* AlAs (aluminum arsenide) in F-43m, cubic, (001)[110] shear loading, all other σij = 0: r²SCAN strain normal to the plane (at 21% shear strain) 3.4 %, strain normal to the plane (at 24.5% shear strain) 4.3 %, strain normal to the plane (at 28% shear strain) 5.3 %, strain normal to the plane (at 31.5% shear strain) 6.4 %, strain normal to the plane (at 35% shear strain) 7.5 %, strain normal to the plane (at 38.5% shear strain) 10.5 %
* Al3Sc (scandium trialuminide) in Pm-3m, cubic, Cu₃Au-type, simple shear on the (110) plane in the [1-10] direction, other stress components relaxed: r²SCAN strain normal to the plane (at 1.4% shear strain) 0.0 %, strain normal to the plane (at 3.5% shear strain) 0.0 %, strain normal to the plane (at 7% shear strain) 0.1 %, strain normal to the plane (at 10.5% shear strain) 0.2 %, strain normal to the plane (at 14% shear strain) 0.4 %, strain normal to the plane (at 17.5% shear strain) 0.8 %
* SiC (silicon carbide) in F-43m, cubic, (110)[1-10] shear loading, all other σij = 0: r²SCAN strain normal to the plane (at 21% shear strain) -2.4 %, strain normal to the plane (at 24.5% shear strain) -3.2 %, strain normal to the plane (at 28% shear strain) -4.0 %, strain normal to the plane (at 31.5% shear strain) -4.9 %, strain normal to the plane (at 35% shear strain) -5.7 %, strain normal to the plane (at 38.5% shear strain) -6.6 %
* BeTe (beryllium telluride) in F-43m, cubic, (111)[1-10] shear loading, all other σij = 0: r²SCAN strain normal to the plane (at 21% shear strain) 0.9 %, strain normal to the plane (at 24.5% shear strain) 1.0 %, strain normal to the plane (at 28% shear strain) 1.0 %, strain normal to the plane (at 31.5% shear strain) 1.0 %, strain normal to the plane (at 35% shear strain) 1.1 %, strain normal to the plane (at 37.2% shear strain) 1.3 %